Simulation summary

Compound & Space group & Case & Functional & Remark & Overall reaction energy per removed atom [eV] \\
\hline
HfF4 bulk phase & C2/c & etch reaction HfF4(s) + 2 CH3OH(g) → HfF2(OCH3)2(g) + 2 HF(g) & RPBE//r2SCAN+rVV10 & only r2SCAN+rVV10 has a lab check's verdict & 1.40 \\
a-Al2O3 surface, F surface density 7.2 nm⁻² & - & reaction Al* + 3 F* + 3 Si(CH3)3(OCH3)(g) → Al vacancy + Al(OCH3)3(g) + 3 SiF(CH3)3(g) at a top Al atom (originally bonded to 2 O and 2 F), 1.11 nm² cell & r2SCAN+rVV10 & this method missed its lab check on which materials etch; one patch of a glass that a learned potential made; the surface is metastable, as it has a lower form & 3.24 \\